Ti diffusion along the Σ13 (31-40)[0001] symmetric tilt grain boundary in hcp Ru by RPBE (remark: the same calculation in r2SCAN missed its lab check) -> activation energy for diffusion along [0001] (including any defect formation energy) 2.98 eV, activation energy for diffusion along [57̄20] (including any defect formation energy) 3.12 eV
Cl diffusion in the Rh bulk by RPBE (remark: the same calculation in r2SCAN missed its lab check) -> Q = E_f + Em (E_f = 0 if no defect must form) 2.60 eV